DFT results

| Formula | Space group | Theory | Result |
|---|---|---|---|
| IrTi$_{3}$S$_{8}$ | R$\bar{3}$m | r²SCAN+rVV10 | mean Bader charge on titanium atoms 1.83 e; mean Bader charge on iridium atoms 0.60 e; mean Bader charge on sulfur atoms -0.76 e |
| TaMnRhGa | F-43m | r²SCAN | formation energy per atom -0.39 eV/atom |